{"formula": "Ga1 P1", "case": "point defect Nb_{Ga}, in its lowest form at each charge", "xc": "HSE06", "remark": "not checked against measurements", "relaxation volume (charge +1, Fermi level at the valence band top) [Å³]": 8.4, "relaxation volume (charge +1, Fermi level at the conduction band bottom) [Å³]": 5.2, "slope of the formation energy with tensile biaxial strain in the (001) plane (charge +1, Fermi level at the valence band top, minimum over orientations) [meV/%]": -65, "slope of the formation energy with tensile biaxial strain in the (001) plane (charge +1, Fermi level at the valence band top, maximum over orientations) [meV/%]": -29, "slope of the formation energy with tensile strain under uniaxial stress along [110] (charge +1, Fermi level at the valence band top, minimum over orientations) [meV/%]": -32, "slope of the formation energy with tensile strain under uniaxial stress along [110] (charge +1, Fermi level at the valence band top, maximum over orientations) [meV/%]": -14}
{"formula": "interstitial O near the interface of SiO2 on Si(110)", "case": "0.5 Å into the Si from interface 2, bonded to 2 Si at charge 0, Fermi level at the VBM of Si, against O2 molecules", "xc": "r2SCAN", "remark": "one site in one model; not checked against measurements", "formation energy (charge 0) [eV]": -3.37}
{"formula": "reaction ZrCp2Cl2* → ZrCpCl2* + (Cp)* on Al-terminated D023-ZrAl3(110)", "xc": "r²SCAN+rVV10//rev-vdW-DF2", "remark": "this method puts whole depositions too far uphill", "reaction energy (each species adsorbed separately) [eV]": -0.57}
{"formula": "In-Ga-Zn oxide (amorphous, 2:1:2 metal atomic ratio)", "case": "O atom (bonded to 2 In, 1 Ga and 1 Zn; 3.46 Å from the defect) at an O vacancy holding two H (charge 0; as two H on metals; the missing O was bonded to 3 In and 1 Zn; nearest metals In at 2.0 Å, Zn at 2.1 Å, In at 2.2 Å, In at 2.3 Å and Zn at 3.6 Å)", "xc": "r2SCAN", "remark": "such values missed their lab check; a learned potential made the glass", "quadrupole coupling C_Q of ¹⁷O [MHz]": -2.18, "field-gradient asymmetry η": 0.11}
{"formula": "In-Y codoped zincblende AlN with 12.5% and 12.5% of the cations replaced, respectively", "case": "stress-free, one quasi-random Al36In6Y6N48 cell", "xc": "LDA", "remark": "not checked against measurements", "energy relative to the wurtzite phase [meV per formula unit]": 52.9}
{"formula": "AbA–BcB stacking of bilayer MoSSe with its Se-Mo-S sheets in Se-to-Se contact", "case": "under a vertical pressure of 1 GPa, sites lettered from the bottom, anions in capitals", "xc": "rev-vdW-DF2", "remark": "not checked against measurements", "valence band maximum relative to the vacuum above [eV]": -6.043, "conduction band minimum relative to the vacuum above [eV]": -4.816}
{"formula": "orthorhombic PbZrO3", "case": "point defect F_{O}, on the 4g site with 2 Zr + 1 Pb neighbours at a mean 2.21 Å, with the pure elements as reservoirs", "xc": "rev-vdW-DF2 with HSE06 band edges", "remark": "not checked against measurements", "formation energy with Fermi level in mid gap [eV]": -1.05, "most stable charge with Fermi level in mid gap [e]": 1}
{"formula": "Ni substituting for Al at the Σ3 (111)[1-10] symmetric tilt grain boundary in IrAl with the CsCl structure", "case": "most stable site, one solute atom per 0.62 nm²", "xc": "r2SCAN", "shortest Ni-Al distance from the solute [Å]": 2.36, "shortest Ni-Ir distance from the solute [Å]": 2.67, "Bader charge of the Ni solute [e]": -0.59, "Hirshfeld magnetic moment of the Ni solute [μB]": 0.00, "Voronoi volume of the Ni solute [Å³]": 14.9}
{"formula": "Mo_Ge-doped rutile-type GeO2 (P42/mnm) at 2.08% Ge-site occupancy (7.5×10^20 cm^-3)", "case": "periodic array of neutral dopants, at the undoped r2SCAN lattice, no spin-orbit coupling", "xc": "LAK on r²SCAN geometries", "remark": "not checked against measurements", "calculated mean energy of the second-lowest majority-spin impurity band in the gap (above the valence band edge) [eV]": 1.92, "calculated bottom of the second-lowest majority-spin impurity band in the gap (above the valence band edge) [eV]": 1.92, "calculated top of the second-lowest majority-spin impurity band in the gap (above the valence band edge) [eV]": 1.93, "filling of the second-lowest majority-spin impurity band in the gap [%]": 100, "share on Mo of the second-lowest majority-spin impurity band in the gap [%]": 70, "share on Mo's neighbors of the second-lowest majority-spin impurity band in the gap [%]": 21}
{"formula": "amorphous oxide of In and Ga in the atomic ratio 1:5", "case": "O atom (neighbours Ga at 1.75 Å (which has 4 O), Ga at 1.76 Å (4 O); 1.56 Å from the defect) at an O vacancy (charge +2; the missing O was bonded to 2 Ga; nearest metals Ga at 2.7 Å, Ga at 2.7 Å, Ga at 2.9 Å, Ga at 2.9 Å and Ga at 3.4 Å)", "xc": "r²SCAN with half a core hole", "remark": "such values missed their lab check; a learned potential made the glass; includes a lasting rearrangement of the glass", "shift of the onset of the O K-edge absorption (relative to the same atom without the defect) [eV]": -1.28, "shift of the centroid of the O K-edge absorption (relative to the same atom without the defect) [eV]": -0.43}
{"formula": "amorphous In-Ga-Zn oxide (In:Ga:Zn = 2:1:3)", "case": "O vacancy with one H 2.9 Å away (charge 0; as H on metal; the missing O was bonded to 3 In; the metals nearest to the vacant site are In at 2.1 Å, In at 2.5 Å, In at 2.6 Å, Ga at 2.7 Å and Ga at 3.1 Å)", "xc": "HSE06 on r²SCAN geometries", "remark": "not checked against measurements; a learned potential made the glass; the structure isn't a minimum in HSE06; it may ionize in a larger cell; this form is never the stable one in HSE06", "standard deviation of the whole ESR pattern from In, Ga and H hyperfine splittings [mT]": 518.9, "standard deviation of the whole ESR pattern from In, Ga and H hyperfine splittings (without the nucleus that adds most) [mT]": 25.4, "participation ratio of the spin (as a share of a cell of about 160 atoms)": 0.030}
{"formula": "In-Ga-Zn oxide (amorphous, 1:4:1 metal atomic ratio)", "case": "O atom (bonded to 1 In and 2 Ga; 3.22 Å from the defect) at an O vacancy holding one H (charge -1; as H on metal; the missing O was bonded to 1 In, 1 Ga and 1 Zn; nearest metals Ga at 1.5 Å, In at 1.8 Å, Zn at 2.3 Å, In at 3.4 Å and Ga at 3.6 Å)", "xc": "r2SCAN", "remark": "such values missed their lab check; a learned potential made the glass; metals trap two of the electrons, and in HSE06 such forms are almost never as stable as charge +1", "quadrupole coupling C_Q of ¹⁷O [MHz]": 6.33, "field-gradient asymmetry η": 0.22}
{"formula": "hydroxylated (010) face of beta-Ga2O3 bearing 5.8 terminal and 5.8 bridging OH groups per square nanometer", "case": "O atom (in C9H21O3Ti; bonded to C and Ti; accepting an H bond from O; one of 3 alike) of the adsorbed product of the step O-H* + Ti(OiPr)4 → O-Ti(OiPr)3* + iPrOH, coverage 0.73 per nm²", "xc": "r²SCAN+rVV10", "remark": "the product may have lower forms", "bond length O-C [Å]": 1.45, "bond length O-Ti [Å]": 1.95, "hydrogen-bond length from H to its acceptor (accepted from O) [Å]": 2.07, "height above the adsorbate-free surface's top heavy atom [Å]": -0.1}
{"formula": "free-standing Hf0.5Zr0.5O2 slab (parent phase: polar orthorhombic Pca21, orientation: (011), cation layers: 8)", "case": "polar axis c, Hf and Zr in alternate planes, at -1.5% biaxial strain, bare", "xc": "r²SCAN+rVV10", "remark": "not checked against measurements; it may have no barrier to the lower form; only metastable", "spacing between cation layers 7 and 8 (counted from the polarization's positive face) [Å]": 1.505}
{"formula": "InGaZnO4", "sg": "P2/m", "case": "Al on Ga's site next to interstitial O, Ga and Zn ordered in rows, charge -2, C1 symmetry, further mode above the host's phonon bands: the 2nd highest of 4, largest on an O with 2 Ga and 1 Zn as neighbours", "xc": "r2SCAN", "remark": "the structure may be metastable in r2SCAN", "harmonic wavenumber [cm-1]": 769}
{"formula": "elementary step SiH2N(C(CH3)(NCH3))(CH3)* → H* + SiHN(C(CH3)(NCH3))(CH3)* on Ni/Si-terminated NiSi(010), axis setting b < a < c", "xc": "rev-vdW-DF2", "remark": "this method missed its lab check; the surface itself rearranges; the saddle is mainly another motion than the bond's breaking", "activation barrier from the adsorbed reactant [eV]": 0.11}
{"formula": "W", "sg": "No. 229", "case": "freestanding 1.12 nm thick membrane with (110) surface orientation, made, 5 atomic layers, with 7 F atoms/nm² adsorbed in an ordered layer on the top face, 300 K, current along [1-1-1]", "xc": "r2SCAN", "remark": "not checked against measurements", "ballistic conductance per width (Fermi level shifted by -0.2 eV) [G₀/nm]": 13.2, "ballistic conductance per width (Fermi level shifted by -0.1 eV) [G₀/nm]": 13.0, "ballistic conductance per width (Fermi level shifted by +0.1 eV) [G₀/nm]": 14.3, "ballistic conductance per width (Fermi level shifted by +0.2 eV) [G₀/nm]": 14.7}
{"formula": "gas-phase ligand exchange Ir(acac)3 + BH3 → IrH(acac)2 + BH2OC(CH3)(CHC(CH3)(O))", "case": "acac: acetylacetonate", "xc": "ωB97X-D3(BJ)", "transition-state entropy at 298 K and 1 bar (relative to the separated reactants, singlet path, step 2 of 2) [J/(mol K)]": -146.0, "zero-point contribution to the transition-state enthalpy (relative to the separated reactants, singlet path, step 2 of 2) [kJ/mol]": 11.7}
{"formula": "4H-SiC", "case": "point defect Au_{Si}, 4H polytype, charge 0, spin 3/2, on the hexagonal site of Si, about C3v symmetry, nucleus: Au with 4 C at 2.12 to 2.13 Å, part of the defect and with the most spin", "xc": "r²SCAN on HSE06 geometries", "remark": "transition-metal guests' couplings missed their lab check; the orbital term is left out, and may be large", "isotropic ¹⁹⁷Au hyperfine coupling a [MHz]": -70.5, "axial ¹⁹⁷Au hyperfine coupling b (A∥ = a + 2b) [MHz]": -0.13}
{"formula": "an interstitial N2 molecule in amorphous In-Zn oxide (In:Zn = 1:5)", "case": "mean over sites beside voids", "xc": "r2SCAN", "remark": "a learned potential made the glass; not checked against measurements; a lower hop is often missed; one hop doesn't show how mobile it is", "lowest single-hop barrier (charge 0, N2 moves to another place) [eV]": 1.51}
{"formula": "C on O's site near the interface of amorphous Al2O3 on amorphous InGaZn4O7", "case": "0.3 Å into the amorphous Al2O3 from interface 1", "xc": "HISS", "remark": "one site in one model; includes a wider rearrangement of the stack; its depth differs with its charge; the same calculation in HSE06 missed its lab check", "transition level above valence band of amorphous InGaZn4O7 (+6/+4) [eV]": 2.39}
{"formula": "Ti3SiC2", "sg": "P63/mmc", "case": "neutral C vacancy, removed C referred to the pure element", "xc": "RPBE on rescaled r²SCAN geometries", "remark": "not checked against measurements", "formation energy [eV]": 2.2}
{"formula": "amorphous In2O3", "case": "O atom (bonded to 4 In; to 3 In without the defect; 2.65 Å from the defect) at interstitial H (charge -1; as a hydroxyl; nearest metals In at 2.6 Å, In at 2.7 Å, In at 2.7 Å, In at 2.9 Å and In at 3.5 Å)", "xc": "HSE06 on r²SCAN geometries", "remark": "such values missed their lab check; a learned potential made the glass; it may ionize in a larger cell; metals trap two of the electrons, and in HSE06 such forms are almost never as stable as charge +1; includes a lasting rearrangement of the glass", "quadrupole coupling C_Q of ¹⁷O [MHz]": -2.27}
{"formula": "gaseous Ta(vinyl)F4", "case": "name: tetrafluoro(vinyl)tantalum", "xc": "G0W0@ωB97X-D3(BJ)//ωB97X-D3(BJ)", "remark": "not checked against measurements", "binding energy of occupied level 13 (counted from the highest, with levels of like energy grouped) [eV]": 17.6, "binding energy of occupied level 14 (counted from the highest, with levels of like energy grouped) [eV]": 19.7, "binding energy of occupied level 15 (counted from the highest, with levels of like energy grouped) [eV]": 25.0, "binding energy of occupied level 16 (counted from the highest, with levels of like energy grouped) [eV]": 36.1, "binding energy of occupied level 17 (counted from the highest, with levels of like energy grouped) [eV]": 36.9}